[r2SCAN+D3(BJ)] CuAlSe₂ (No. 160): formation energy from the elements = -0.63 eV atom⁻¹
[mBJ] ZnSiN₂ (No. 166): electron effective mass m* = 0.47 m_e
[HSE] ordered Hg₀.₅Zn₀.₅Te (No. 122): calculated minimum direct band gap = 0.953 eV
[mTASK] CaSiO₂S (No. 99) (remark: doubtful): reciprocal of the direction-averaged inverse hole effective mass = 1.125 m_e